According to DFT (r2SCAN), Y6CrGe (yttrium chromium germanide) [#81] has a D_calc of 4.73 g/cc, a formation energy with respect to competing phases of 100 meV atom⁻¹, a cohesive energy Ec of 4.22 eV per atom and a total density of states (TDOS) at EF of 0.73 per eV per atom.

At the DFT (r2SCAN) level, InZrN (indium zirconium nitride) [#156] (non-spin-polarized) shows a D_calc of 7.27 g/cc, a cohesive energy Ec of 5.56 eV per atom and a total density of states (TDOS) at EF of 0.353 per eV per atom.

At the r2SCAN+U level, TaMo2O6 (tantalum molybdenum oxide) [#33] shows a D_calc of 7.35 g/cc and a formation energy with respect to competing phases of 28 meV atom⁻¹.

At the r2SCAN+rVV10 level, AuIrO4 [C2/m] shows a D_calc of 9.72 g/cc, a formation energy with respect to competing phases of 70 meV atom⁻¹, a cohesive energy Ec of 4.30 eV per atom and a total density of states (TDOS) at EF of 0.26 per eV per atom.

According to DFT (r2SCAN), LiSr3OsO6 (lithium strontium osmium oxide) [#15] has a D_calc of 5.72 g/cc, a formation energy with respect to competing phases of 110 meV atom⁻¹ and a cohesive energy Ec of 5.28 eV per atom.

According to r2SCAN+rVV10, CuMnVSe4 (copper manganese vanadium selenide) [#23] has a D_calc of 4.72 g/cc, a formation energy with respect to competing phases of 102 meV atom⁻¹ and a cohesive energy Ec of 3.97 eV per atom.

According to LAK, LiCaP (lithium calcium phosphide) [#6] has a D_calc of 2.22 g/cc and a formation energy with respect to competing phases of 37 meV atom⁻¹.

According to r2SCAN+D4, As2Bi2Se3 [#166] has a D_calc of 7.10 g/cc, a formation energy with respect to competing phases of 72 meV atom⁻¹ and a total density of states (TDOS) at EF of 0.06 per eV per atom.

At the r2SCAN+rVV10 level, Ga3CrTe6 (gallium chromium telluride) [#162] shows a D_calc of 5.68 g/cc, a formation energy with respect to competing phases of 14 meV atom⁻¹ and a cohesive energy Ec of 3.17 eV per atom.

According to r2SCAN+U, BaVO(H2PO4)(PO4)·H2O [#14] has a D_calc of 3.54 g/cc and a formation energy with respect to competing phases of 0 meV atom⁻¹.

At the r2SCAN+rVV10 level, Li6SbOF [F-43m] shows a D_calc of 2.47 g/cc, a formation energy with respect to competing phases of 181 meV atom⁻¹ and a cohesive energy Ec of 3.33 eV per atom.

According to r2SCAN+U, CuF2FeO4Ta [#33] has a D_calc of 6.61 g/cc and a formation energy with respect to competing phases of 55 meV atom⁻¹.

According to DFT (r2SCAN), NaAgXeO2 [P-1] has a D_calc of 4.18 g/cc, a formation energy with respect to competing phases of 36 meV atom⁻¹ and a cohesive energy Ec of 2.55 eV per atom.

According to DFT (r2SCAN), ScMn3Si (scandium manganese silicide) [#63] has a D_calc of 5.22 g/cc, a formation energy with respect to competing phases of 196 meV atom⁻¹, a cohesive energy Ec of 3.89 eV per atom and a total density of states (TDOS) at EF of 0.32 per eV per atom.

According to DFT (r2SCAN), HfMo3O6 [P-1] has a D_calc of 7.98 g/cc, a formation energy with respect to competing phases of 50 meV atom⁻¹, a cohesive energy Ec of 6.39 eV per atom and a total density of states (TDOS) at EF of 0.12 per eV per atom.

According to DFT (r2SCAN), Cu3MoO6 [P-1] has a D_calc of 5.42 g/cc and a formation energy with respect to competing phases of 36 meV atom⁻¹.

According to r2SCAN+rVV10, CaPTeY [#160] has a D_calc of 4.41 g/cc, a formation energy with respect to competing phases of 113 meV atom⁻¹ and a cohesive energy Ec of 4.95 eV per atom.

According to DFT (r2SCAN), CrNi2Ir [Imma] has a D_calc of 12.35 g/cc, a formation energy with respect to competing phases of 59 meV atom⁻¹, a cohesive energy Ec of 5.05 eV per atom and a total density of states (TDOS) at EF of 1.02 per eV per atom.

According to DFT (r2SCAN), intermetallic Y2ReFe3 [#194] has a D_calc of 8.50 g/cc, a formation energy with respect to competing phases of 100 meV atom⁻¹, a cohesive energy Ec of 4.93 eV per atom and a total density of states (TDOS) at EF of 0.93 per eV per atom.

At the DFT (r2SCAN) level, AuGeNbO5 [#147] shows a D_calc of 7.67 g/cc, a formation energy with respect to competing phases of 92 meV atom⁻¹ and a cohesive energy Ec of 5.36 eV per atom.

According to r2SCAN+rVV10, Mn5CP2 [Pnma] (no spin) has a D_calc of 7.11 g/cc, a cohesive energy Ec of 4.06 eV per atom and a total density of states (TDOS) at EF of 1.026 per eV per atom.

At the r2SCAN+rVV10 level, CO2Ti4 [#164] shows a D_calc of 5.02 g/cc, a formation energy with respect to competing phases of 184 meV atom⁻¹, a cohesive energy Ec of 6.57 eV per atom and a total density of states (TDOS) at EF of 0.49 per eV per atom.

According to DFT (r2SCAN), KNaTiF6 (potassium sodium titanium fluoride) [#149] has a D_calc of 2.52 g/cc, a formation energy with respect to competing phases of 17 meV atom⁻¹ and a cohesive energy Ec of 4.80 eV per atom.

At the DFT (r2SCAN) level, WMo2N6 (tungsten molybdenum nitride) [#156] shows a D_calc of 8.96 g/cc, a formation energy with respect to competing phases of 78 meV atom⁻¹ and a cohesive energy Ec of 5.72 eV per atom.